First-principles data

crystal	space group	system	functional	remark	migration volume (positive if pressure raises the barrier) [Å³]	slope of the migration barrier with tensile biaxial strain in the (110) plane (minimum over orientations) [meV/%]	slope of the migration barrier with tensile biaxial strain in the (110) plane (maximum over orientations) [meV/%]	slope of the migration barrier with tensile strain under uniaxial stress along [100] (minimum over orientations) [meV/%]	slope of the migration barrier with tensile strain under uniaxial stress along [100] (maximum over orientations) [meV/%]
tantalum	Im-3m	migration of the Mg_Ta–V_Ta pair, path: the lowest for long-range travel	RPBE	a rival form or path lies close; the same calculation in PBEsol missed its lab check	0.6	-56	47	-3	1